{"compound": "Li4CrF6", "space_group": "P21/c", "method": "r2SCAN+U", "electron effective mass [m_e]": 15.00}
{"compound": "Ag3SiF7", "space_group": "Cm", "method": "r2SCAN", "mean Bader charge (Ag) [e]": 0.79, "mean Bader charge (Si) [e]": 3.41, "mean Bader charge (F) [e]": -0.83}
{"compound": "Ba2In2Ge", "space_group": "C2/m", "method": "r2SCAN", "resistivity times mean free path along worst axis [×10⁻¹⁶ Ω m²]": 95.4}
{"compound": "LiLaBiH", "space_group": "P4/nmm", "method": "r2SCAN", "electron mass (in the ab plane) [m_e]": 0.37, "electron mass (along c) [m_e]": 1.0}
{"compound": "SrCoIrP2", "space_group": "I-4m2", "method": "r2SCAN", "states at Fermi level with spin-orbit coupling [per eV per atom]": 0.45}
{"compound": "Ca2Pd3Ga4", "space_group": "Fmmm", "method": "r2SCAN", "colour CIELAB (L*)": 84, "colour CIELAB (a*)": 2, "colour CIELAB (b*)": 4, "colour CIELAB (C*)": 5}
{"compound": "Cs2Na3H5", "space_group": "C2/m", "method": "HSE06", "theoretical band gap [eV]": 4.16}
{"compound": "Cu2B2SeS3", "space_group": "C2", "method": "r2SCAN", "volume [Å³/atom]": 14.7}
{"compound": "Ba2Ag3P4", "space_group": "Ibam", "method": "r2SCAN", "permittivity at 633 nm (ε1)": 11, "permittivity at 633 nm (ε2)": 5.1}
{"compound": "Sr2VN3", "space_group": "Cmcm", "method": "r2SCAN", "electrons per atom (filled shells, V 3d)": 3.2, "band centre from the valence band top (filled shells, V 3d) [eV]": -2.91, "electrons per atom (filled shells, N 2p)": 4.4, "band centre from the valence band top (filled shells, N 2p) [eV]": -2.03}
{"compound": "Tl2CeNpSe4", "space_group": "P2/m", "method": "r2SCAN+rVV10", "electron effective mass [m_e]": 9.80}
{"compound": "CaLaCu2Ge4", "space_group": "Amm2", "method": "r2SCAN", "field gradient Vzz (Ca) [×10²¹ V/m²]": -0.73, "field gradient's asymmetry (Ca)": 0.26, "quadrupole coupling size (Ca) [MHz]": 0.717, "highest NQR line (Ca) [MHz]": 0.153, "field gradient Vzz (La) [×10²¹ V/m²]": -5.32, "field gradient's asymmetry (La)": 0.51}
{"compound": "Sc3AgAu2", "space_group": "P4/mmm", "method": "r2SCAN", "elastic constant (C11) [GPa]": 142, "elastic constant (C12) [GPa]": 89.4, "elastic constant (C13) [GPa]": 88.7, "elastic constant (C33) [GPa]": 138, "elastic constant (C44) [GPa]": 52.8, "elastic constant (C66) [GPa]": 53.1}
{"compound": "Sr2CaSe3", "space_group": "P-3m1", "method": "r2SCAN+rVV10", "electron density of states mass [m_e]": 0.99, "effective density of conduction states at 300 K [per cm³]": 2.5e+19, "distance to the next conduction band [eV]": 1.59, "hole mass [m_e]": 0.81, "hole density of states mass [m_e]": 1.2, "effective density of valence states at 300 K [per cm³]": 3.4e+19}
{"compound": "RbNaMgP2O7", "space_group": "Cmc21", "method": "r2SCAN shifted to the HSE06 gap", "onset of direct absorption at 1 per μm [eV]": 7.50, "theoretical onset above band gap [eV]": 1.54, "onset of direct absorption at 10 per μm [eV]": 8.31, "direct absorption at 589 nm [per μm]": 0.00, "efficiency of an ideal solar cell 0.5 μm thick by direct absorption [%]": 0.0}
{"compound": "MgHf5N6", "space_group": "C2/m", "method": "r2SCAN", "states at the Fermi level [per eV per atom]": 0.23}